DFT results

Au$_{5}$Ag$_{6}$Pt$_{19}$B$_{4}$ (#8), (001) surface
functional: RPBE
remark: on the PtAu2 side of (001), next to Pt
barrier to splitting gaseous CH4 in RPBE: 1.37 eV
transition-state energy for splitting CH4 in RPBE: 1.37 eV
energy of CH4's fragments side by side in RPBE: 1.14 eV